Simulation summary

We ran GGA-PBEsol on a (0001) surface slab of SiO2 (with a thickness of about 13 Å) and found that its electron affinity (EA) is 4.61 eV.

We ran DFT-LDA on a neutral O vacancy (site 4 of 6) in Ba2SrTi3O9 (space group #99) (pure-element reservoirs, 30-atom supercell) (remark: doubtful: it includes the strain energy of another functional's geometry) and found that its formation energy E_f is 5.97 eV.

When Co incorporated on the Mn sublattice in KMn2As2 (space group #139) (site fraction 1/10) is calculated with GGA-PBE, the cell parameter a is 3.956 angstrom, the unit cell dimension c is 14.05 angstrom, the ⟨d⟩ from the doped site to its 4 NNs is 2.364 angstrom and the relative change in mean atomic volume is -0.377 %.

We ran GGA-PBE on a (11-20)-oriented surface of TaNbN2 (space group #187) (7.4-Å-thick slab) and found that its work function Φ is 4.24 eV.